Calculated properties

Task: estimate the PET-MAD-S 1.6+D3(BJ) (machine-learned potential) result for tetragonal Ga3CuAs2Te2 [No. 115].
Answer: atomic volume 24.6 A^3/atom

Q: What does r²SCAN give for triclinic Ga9ZnMn2 [No. 1] (distant dopant pair) (remark: doubtful)?
A: The E(pair) − E(isolated defects) is 0.063 eV.

Q: What does GGA-PBEsol give for neutral Te on the Pt site (Te_Pt) in trigonal Pt3SeTe5 [No. 157] (27-site supercell)?
A: The DOS near E_F (about ±0.4 eV) is 0.427 states/eV per atom.

Task: estimate the SCAN result for a neutral missing Si atom (v_Si) (site 5 of 6) in tetragonal Si11C [No. 115] (48-site supercell).
Answer: DOS near E_F (about ±0.4 eV) 0.116 states/eV per atom

Task: estimate the HSE result for Mg substituting for Ag (4-fold site) in Ba2Ag3GaAl4 [P-4m2] (8.33% Mg).
Answer: DOS near E_F (about ±0.4 eV) 0.466 states/eV per atom

Task: estimate the MS-B86bl result for tetragonal AlMg3Sr4 [No. 123].
Answer: DOS near E_F (about ±0.4 eV) 0.761 states/eV per atom

Q: What does N12-SX give for neutral In on the P site (In_P) (site 2 of 3) in orthorhombic In2PAs [No. 25] (32-site supercell) (remark: doubtful: the moment doesn't fit the electron count, so bands are partly filled on this k-mesh)?
A: The calculated energy separation between the highest filled and lowest empty states is 0.000 eV, the total magnetic moment per cell is 1.501 μ_B and the maximum local spin moment is 0.234 μ_B.

Q: What does r²SCAN give for Al substituting for Ga (next to 1 Ga, 1 S and 2 Te) in a sheet of Ga3TeSeS (16.7% Al)?
A: The calculated widest band gap in the vicinity of the Fermi level is 1.969 eV and the calculated energy separation between the highest filled and lowest empty states is 1.969 eV.

Task: estimate the GGA-PBEsol result for orthorhombic PtRh5Cr6(001) [No. 71] (slab thickness = 11.2 Å) (remark: doubtful).
Answer: mean nearest-neighbour (NN) spacing 2.589 Å, slab thickness between the outermost nuclei 9.394 Å and shortest interatomic contact 2.573 Å

Q: What does r²SCAN give for a neutral missing Sn atom (v_Sn) (next to 4 S and 2 Se) in monoclinic SnTiS2Se2 [No. 8] (36-site supercell)?
A: The mean outward displacement of first-shell atoms from the defect site is -0.242 Å and the maximum atomic displacement in the host lattice is 1.560 Å.

Q: What does GGA-PBEsol give for monoclinic InNb2 [No. 11] (remark: doubtful: it relaxed to a cell whose proportions differ from the given one's by over 8%)?
A: The atomic volume is 18.6 A^3/atom.

Task: estimate the PBEsol+D3 result for monoclinic K2SCl6(110) [No. 12] (slab thickness = 11.1 Å).
Answer: calculated lowest direct band-gap energy E_dir 2.242 eV